Calculated properties

bare W(110), reaction [C4H7O]* + MoO2Cl2 → Cl* + [C4H7O]MoO2Cl* at a full inhibitor layer of butanal (bound by butanal → C4H7O* + ½ H2; 4.0 per nm²), 1.48 nm² cell
functional: r2SCAN+rVV10
Bader charge on the reacting W atom in the transition state: 0.38 e
Bader charge on the reacting O atom in the transition state: -1.21 e
Bader charge on the reacting Mo atom in the transition state: 2.28 e
Bader charge on the reacting Cl atom in the transition state: -0.63 e